Calculated properties

Compound & Symmetry & Case & Theory & Remark & Result \\
\hline
bare W(110) & - & ordered monolayer of the carboxylic acid C12H22O2 (R-COOH → RCOO* + ½ H2, R = undec-10-enyl), 4.72 molecules per nm², 1 per cell & r2SCAN+rVV10 on rev-vdW-DF2 geometries & this kind of calculation missed its lab check; such changes were mostly too negative; a carboxylate has bent over, and binds through its carbon too & change in work function on coating -0.92 eV \\
CNb & No. 225 & O bound to the C vacancy, O coordinated by 6 Nb, vacancy formation energy included, O from H$_{2}$O releasing H$_{2}$, removed C referenced to elemental C & RPBE on rescaled r2SCAN geometries & not checked against measurements; the defect's cell may have distorted, which slightly raises its energy & solution energy (without zero-point energy) 0.05 eV; solution energy (with zero-point energy from r2SCAN) -0.18 eV \\
HfSSe on ZrS$_{2}$ with the S plane at the interface (S-Hf-Se upward), midway between AbC AbC and AbC BcA stacking & - & bottom-up stacking notation, uppercase anions, strained into a commensurate 1×1 cell & rev-vdW-DF2 & not checked against measurements & electrostatic potential step (vacuum above minus below) 15.6 mV \\
the gas-phase insertion GeH4 + SiHCl → GeH3SiH2Cl & - & - & r2SCAN-D4//ωB97X-D3(BJ) & the same calculation in ωB97M-V missed its lab check on activation energies; a lower saddle may exist & activation enthalpy at 298 K (from separated reactants, singlet path) -17.4 kJ/mol \\
amorphous In-Ga oxide (In:Ga = 2:1) & - & In atom (bonded to 4 O and 1 H; to 5 O without the defect; 1.94 Å from the defect) at interstitial H (charge -1; as H on metal; nearest metals In at 1.9 Å, In at 1.9 Å, Ga at 2.3 Å, In at 3.2 Å and Ga at 3.3 Å) & r²SCAN & not checked against measurements; a learned potential made the glass; usually not the lowest form at this charge; without the cell's charged background, about 0.2 eV higher per unit of positive charge; with the core hole its sign may differ & initial-state In 1s binding-energy shift (relative to its element's mean in the defect-free film) 0.40 eV; initial-state In 1s binding-energy shift (relative to the same atom without the defect) 0.29 eV \\
wurtzite AlN co-doped with Zn (16.7% of cation sites) and Zr (16.7% of cation sites) & - & uniform switching path through layered-hexagonal, (0001) film, ε$_{biax}$ = -3%, one quasirandom Al$_{32}$Zn$_{8}$Zr$_{8}$N$_{48}$ cell & r2SCAN+rVV10 & - & mean travel of the anions relative to the cations 1.293 Å; effective charge of an anion over its travel -2.88 e \\
a free-standing (100) film of 6 cation layers cut from rutile (P42/mnm) SnO2 & - & 2×1 cell, with 1 × (3 O replaced by 2 N) on each face per 30 Å² cell & r2SCAN+rVV10 & the same calculation in HSE06 missed its lab check; the k-mesh can miss a band edge & ionisation energy (from the bulk band edge, mean of both faces) 6.95 eV \\
Si(100)-(2×1), with one F on each dimer atom & - & etch step (*Si)2(*SiF)SiF + F(g) → (*Si)2SiF2 + *SiF• (F• breaking the Si-Si dimer bond; biaxially strained by -2%), 1.14 nm² cell & r2SCAN+rVV10 & - & change in the cell's outward dipole (with the products adsorbed, from the surface before the step) 0.01 e Å \\
BP & No. 216 & under uniaxial tension along [110], all other stress components relaxed & r²SCAN & past the first instability in r2SCAN & transverse strain (along [001], at 22.5% tensile strain) -5.4 %; transverse strain (along [001], at 25% tensile strain) -6.4 %; transverse strain (along [001], at 27.5% tensile strain) -7.2 %; transverse strain (along [001], at 30% tensile strain) -8.3 %; transverse strain (along [001], at 32.5% tensile strain) -9.2 % \\
hydroxylated monoclinic HfO$_{2}$($\bar{1}$11) surface (2.3 terminal OH/nm², 2.3 bridging OH/nm²) & - & O atom (in C4FeO4; bonded to C, and to Hf of the surface; one of 2 alike) of the adsorbed product of the step Fe(CO)5 → Fe(CO)4* + CO, adsorption density 0.76 nm⁻² & r2SCAN on r2SCAN+rVV10 geometries & the product may have lower forms & Bader charge of O (ground state) -1.22 e \\
transition structure of the aqueous acid hydrolysis (H$_{3}$O⁺) of Zn-Se in the Zn(OH)(H$_{2}$O)$_{2}$-SeH model cluster of ZnSe & - & 3 further explicit waters, etchant at 1 mol/L, hydrolysis; at this point: Zn-Se breaks & ωB97M-V/SMD//B3LYP-D4 & - & Zn-Se Wiberg bond order (bond to the leaving group) 0.04; intrinsic atomic orbital charge on the central Zn 1.56 e; intrinsic atomic orbital charge on the leaving Se -0.83 e \\
gas-phase dissociation TaO(OH)(OtBu)2⁺ → TaO(OH)(OtBu) + OtBu⁺ (rearranged) & - & - & ωB97M-V//ωB97X-D3(BJ) & not checked against measurements & dissociation energy at 0 K 1.80 eV \\
cleavage of the Sc–O bond by H$_{2}$O$_{2}$ (O–O bond retained) in water for the Sc(OH)$_{2}$(H$_{2}$O)-OSc(OH)$_{2}$(H$_{2}$O) cluster model of Sc$_{2}$O$_{3}$ & - & 3 extra explicit H2O, [etchant] = 1 M, incoming ligand coordinates to the metal first & ωB97M-V/C-PCM//B3LYP-D4 & this method missed its lab check; the change with temperature is unreliable; the metal has fewer neighbors than in many solids, so may react far more easily than its film; the metal may hold too few waters; ωB97M-V's barriers on metals are below measured ones; forms with a further bridge, which can be much lower, were left out & log10 of the Eyring rate per bond in s⁻¹ (80 °C, 1 mol/L of etchant) 6.4 \\
Pt interstitial in hydrogenated amorphous silicon carbonitride (a-SiCN:H, 39 at.% H) & - & charge +3 e, most stable site in each amorphous cell, cell-averaged & r²SCAN & this method missed its lab check; the glass is a bond-switching model; charge or spin leaves the guest in some cells & distance from Pt to its nearest atom 1.87 Å \\
amorphous SiO2 with 1.4 free OH per nm² & - & etch step (*O)2SiF2 + HF(g) + HF(g) → (*O)SiF3 + *OH + HF(g) (HF breaking the Si-O back bond, with a second HF as the proton's relay; once the site has reacted with 1 HF), at the Si that starts bonded to F at 1.58, F at 1.58, O at 1.59 and O at 1.61 Å, whose 1.59 Å bond breaks, 1.45 nm² cell & rev-vdW-DF2//r2SCAN+rVV10 & r2SCAN+rVV10 missed its lab check on barriers; one patch of a glass that a learned potential made; one site of one small amorphous model; other bonds change too; the surface is metastable, as it has a lower form & activation barrier (from the adsorbed state) 1.13 eV; transition-state energy (relative to the separated reactants) 0.21 eV \\
GaN & - & calcium dopant on a gallium site neighboring an indium dopant on a gallium site (Ca$_{\mathrm{Ga}}$–In$_{\mathrm{Ga}}$), charge 0, spin 1/2, about C1 symmetry, nucleus: N with 3 Ga at 1.95 to 1.98 Å and 1 Ca at 2.26 Å, with the most spin & PBEsol on HSE06 geometries & - & isotropic ¹⁴N hyperfine coupling a 13.0 MHz; axial ¹⁴N hyperfine coupling b (A∥ = a + 2b) 18.3 MHz; quadrupole coupling eQVzz/h of ¹⁴N 0.41 MHz; net spin on the atom (in its Voronoi cell) 0.396 electrons \\
Ta2C & P-3m1 & Hf migration by the vacancy mechanism, on Ta's site, paired with a vacancy of Ta & RPBE on r2SCAN geometries & the same calculation in r2SCAN missed its lab check & activation energy of diffusion at a fixed vacancy concentration 3.15 eV \\
SiH3(NMe2) on the adsorbate-free Nb(110) surface & - & adsorbed without dissociation, 0.81/nm² & vdW-DF2 & at best metastable, as a reacted form is lower in r2SCAN+rVV10 & shortest bond from adsorbate Si to surface Nb 2.71 Å \\
O-vacancy defect near the interface of an amorphous HfO$_{2}$ film on amorphous SiO$_{2}$ & - & 0.3 Å into the amorphous SiO2 from interface 2, total charge +1, reaction: H in the O vacancy → the vacancy + H on a nearby anion & r2SCAN + transition-state theory with a kT/h prefactor & one path at one site in one model; not checked against measurements & log10 of the zero-point-corrected forward rate per second (at 125 °C) -16.0; log10 of the zero-point-corrected forward rate per second (at 400 °C) -4.0 \\
MoSi$_{2}$ & No. 180 & C40 phase, pure shear stress on the (0001) plane in the [$\bar{1}$2$\bar{1}$0] direction & r²SCAN & treated as a metal, though r2SCAN gives it a small gap & strain energy (at 19.8% shear strain) 238.0 meV/atom; strain energy (at 20.6% shear strain) 254.8 meV/atom; strain energy (at 21% shear strain) 264.4 meV/atom; strain energy (at 21.4% shear strain) 274.3 meV/atom; strain energy (at 21.9% shear strain) 280.4 meV/atom; strain energy (at 22.8% shear strain) 291.2 meV/atom \\
amorphous-phase GeSe$_{2}$ & - & reaction Se-Se + HCl → Se-Cl + H-Se of one molecule with one Se-Se bond, single bond picked as typical, 2.35 Å, attacked Se with Se/Ge neighbour counts 1/1, leaving Se with Se/Ge counts 1/1, angle 96° to the bond & r2SCAN+rVV10 & not checked against measurements; a learned potential made the glass & energy of the molecule beside the bond before it reacts (relative to the free gas and the empty glass) -0.25 eV \\
α-Al$_{2}$O$_{3}$(1$\bar{1}$02) (initially bare) at a coverage of 8.2 HBr/nm² & - & 1.22 nm² surface cell & rev-vdW-DF2//r2SCAN+rVV10 & a rebuilt layer, which a real surface needn't reach & shift of the vacuum level from the unmodified surface (against the potential deep in the slab) 2.62 eV \\
4H-CSi & No. 186 & magnesium dopant on a silicon site neighboring a nitrogen dopant on a carbon site (Mg$_{\mathrm{Si}}$–N$_{\mathrm{C}}$), 4H polytype, charge +1, spin 1, on the hexagonal site of C and the quasi-cubic site of Si, about Cs symmetry, nucleus: C with 4 Si at 1.88 to 1.90 Å, 2.9 Å from the atom with the most spin, mean of 2 alike & PBEsol on HSE06 geometries & - & isotropic ¹³C hyperfine coupling a 3.40 MHz; axial ¹³C hyperfine coupling b (A∥ = a + 2b) 2.85 MHz; net spin on the atom (in its Voronoi cell) 0.058 electrons \\
B3-type GaN with cation-site occupancies of 6.25% Mg and 2.08% W & - & fully relaxed, single Ga$_{44}$Mg$_{3}$WN$_{48}$ SQS & HSE06 on r2SCAN+rVV10 geometries & not checked against measurements & energy relative to the wurtzite phase 13.1 meV per formula unit \\
splitting of chemisorbed CH$_{2}$C(CH$_{2}$)NH into adsorbed CH$_{2}$C(CH$_{2}$)N and a hydrogen adatom on Al-terminated NiAl(100) & - & - & harmonic transition-state theory on optB88-vdW//rev-vdW-DF2 & the same calculation in rev-vdW-DF2 missed its lab check on barriers & log10 of the forward rate constant in s⁻¹ (200 °C) 1.8; log10 of the forward rate constant in s⁻¹ (300 °C) 3.8; log10 of the forward rate constant in s⁻¹ (400 °C) 5.2; log10 of the backward rate constant in s⁻¹ (300 °C, per site at unit coverages) -4.0 \\
interstitial-type O defect near the boundary of non-crystalline HfO$_{2}$ on non-crystalline Al$_{2}$O$_{3}$ & - & distance to interface 2 = 0.9 Å, in a-Al$_{2}$O$_{3}$, CN(O) = 2 at q = +2, CN(Al) = 2 and CN(Hf) = 2 at q = -2 & TASK & one site in one model; one charge is only metastable; the glass itself may hold the carrier; the defect moves or rebonds away from this site; not converged with the cell's size; its depth differs with its charge; the same calculation in HSE06 missed its lab check & transition level above valence band of amorphous HfO2 (+2/0) 0.27 eV; transition level above valence band of amorphous HfO2 (+1/0) 0.16 eV \\
ferroelectric LiNbO3 & R3c & Br on O's site, with the pure elements as reservoirs & HSE & an unsure finite-size correction; a lower state may be missing; not checked against measurements & formation energy with Fermi level at valence band top (charge +7) -8.72 eV \\
substitutionally doped 2H-WS$_{2}$ (P63/mmc, Te on S, site fraction 6.25%, N_Te = 2.3×10²¹ cm⁻³) & - & layered bulk, neutral dopants in a periodic supercell, undoped r2SCAN+rVV10 lattice parameters, without SOC & r2SCAN on r2SCAN+rVV10 geometries & not checked against measurements & band velocity relative to the undoped band's (corrected for the array's band folding, conduction band, at the level that one electron per dopant would reach) 1.12; spectral weight kept by the unfolded band (conduction band, at the level that one electron per dopant would reach) 93 %; share of the band on Te (conduction band, at the level that one electron per dopant would reach) 3.3 %; share of the band on the replaced atom before doping (conduction band, at the level that one electron per dopant would reach) 2.6 % \\
zinc-blende GaAs & F-43m & S on As's site next to interstitial H, charge 0, atom: S with 3 Ga at 2.39 Å, part of the defect & PBEsol ΔSCF on r2SCAN geometries & such values missed their lab check, which had only other elements; one k-point can split like atoms by about 0.3 eV & core-level S 2p binding-energy shift (relative to S on As's site at charge +1) -0.68 eV \\
RuF5(a) → RuF4(a) + F(a) on Al-terminated RuAl(100) predosed to a coverage of 14.9 H atoms/nm² & - & 1.07 nm² of surface per periodic cell & r2SCAN+rVV10//rev-vdW-DF2 & the same calculation in rev-vdW-DF2 missed its lab check on clean surfaces' barriers; the layer rearranges into a higher form than its reference, and a lower one may exist & activation barrier from the adsorbed reactant 0.68 eV \\
amorphous oxide with a metal composition of In:Ga:Zn = 3:2:1 & - & O atom (neighbours In at 2.06 Å (which has 6 O), In at 2.13 Å (5 O), Zn at 2.14 Å (5 O), In at 2.37 Å (4 O); 3.51 Å from the defect) at an O vacancy holding one H (charge -1; as H on metal; the missing O was bonded to 2 In, 1 Ga and 1 Zn; nearest metals Ga at 1.6 Å, In at 2.1 Å, In at 2.2 Å, Zn at 2.9 Å and Zn at 3.0 Å) & LAK on r2SCAN geometries & such values missed their lab check; a learned potential made the glass; it may ionize in a larger cell; metals trap two of the electrons, and in HSE06 such forms are almost never as stable as charge +1 & quadrupole coupling C_Q of ¹⁷O -2.77 MHz; field-gradient asymmetry η 0.31 \\
amorphous oxide with a metal composition of In:Ga:Zn = 1:1:4 & - & Zn atom (bonded to 4 O; 3.60 Å from the defect) at interstitial H (charge +1; as a hydroxyl; nearest metals Zn at 2.4 Å, Zn at 2.4 Å, Zn at 2.5 Å, Zn at 2.7 Å and In at 2.7 Å) & r²SCAN & not checked against measurements; a learned potential made the glass; without the cell's charged background, about 0.2 eV higher per unit of positive charge; with the core hole its sign may differ & initial-state Zn 1s binding-energy shift (relative to its element's mean in the defect-free film) -0.08 eV; initial-state Zn 1s binding-energy shift (relative to the same atom without the defect) -0.01 eV \\